Computed values

Compound; Case; Theory; Remark; Result
bare Mo(110) surface; ordered monolayer of the thiol C8H18S (R-SH → RS* + ½ H2, R = octyl), grafting density 4.09 molecules/nm², 2 per simulation cell; BEEF-vdW on rev-vdW-DF2 geometries; "this kind of calculation missed its lab check; such changes were mostly too negative"; work function shift ΔΦ on coating -1.80 eV
bare Cu(100) surface; ordered monolayer of the sulfonic acid C12H26O3S (R-SO3H → RSO3* + ½ H2, R = dodecyl), grafting density 4.51 molecules/nm², 2 per simulation cell; rev-vdW-DF2; "this kind of calculation missed its lab check; such changes were mostly too negative"; work function shift ΔΦ on coating -1.17 eV
bare W(110) surface; ordered monolayer of the thiol C6H6S (R-SH → RS* + ½ H2, R = phenyl), grafting density 4.72 molecules/nm², 2 per simulation cell; r2SCAN+rVV10 on rev-vdW-DF2 geometries; "this kind of calculation missed its lab check; such changes were mostly too negative"; work function shift ΔΦ on coating -2.15 eV
bare (-111)-oriented monoclinic HfO2 surface; ordered monolayer of the phosphonic acid C11H25O4P (R-PO(OH)2 → RPO3H* + H*, R = 11-hydroxyundecyl, H* on a surface anion), grafting density 4.58 molecules/nm², 2 per simulation cell; rev-vdW-DF2; "this kind of calculation missed its lab check; such changes were mostly too negative; a proton has passed between the heads, so the equation gives their average form"; ΔWF upon coating (vacuum-level offset, band bending not included) -1.00 eV
bare α-Al2O3(0001); ordered monolayer of the sulfonic acid C12H26O3S (R-SO3H → RSO3* + H*, R = dodecyl, H* on a surface anion), 2.56 molecules per nm², 1 per cell; r2SCAN+rVV10 on rev-vdW-DF2 geometries; "this kind of calculation missed its lab check; such changes were mostly too negative"; ΔWF upon coating (vacuum-level offset, band bending not included) -0.24 eV